Simulation summary

With PBEsol, we obtain for ScYAlN3 in P3m1 an elastic constant C33 of 430.2 GPa, an elastic constant C44 of 127.3 GPa, a Poisson's ratio (Hill average) of 0.244, a longitudinal speed of sound in a polycrystal of 8.605 km/s, a transverse speed of sound in a polycrystal of 5.008 km/s and an elastic Debye temperature of 738.6 K.
With AM05, we obtain for zincblende GaSb (+2.25% [111] uniaxial strain) a computed band gap of 0.0 eV. As measured, unstrained GaSb (sphalerite, F-43m) has a band gap of 0.72 eV.
With PBEsol, we obtain for zinc-blende AlP in F-43m (+1% biaxial strain in the (001) plane) (remark: without LO-TO splitting) a highest zone-center phonon frequency of 431 cm-1. In experiments on unstrained AlP (F-43m), the zone-centre TO phonon is 13.2 THz.
Calculations on Cr in Im-3m (under 6 GPa pressure) with PBEsol yield a bulk modulus of 310 GPa. When Cr (Im-3m) at ambient pressure is measured, the bulk modulus is 160.3 GPa (293 K).